Computed values

formula & case & functional & remark & Mo 3d5/2 binding energy (referenced to the Fermi level, calibrated to one measured line) [eV] & Mo 3d5/2 CLS relative to the substrate component [eV] \\
\hline
bare Mo(110) & surface Mo atom (bonded to 10 Mo, and to C of the adsorbate; level with the adsorbate-free surface's top heavy atom; one of 2 alike) beside the adsorbed product of the step ZnEt2 → ZnEt* + Et*, coverage 0.89 per nm² & PBEsol ΔSCF on r2SCAN+rVV10 geometries & its lab check passed, but had no case like this; the product may have lower forms & 227.73 & -0.16 \\